Computed values

At the DFT-r2SCAN level, Ho3Te2 [Pnma] (remark: +1.63 eV on another face) shows a r²SCAN adsorption energy difference ΔE_H − ΔE_CO of 2.31 eV.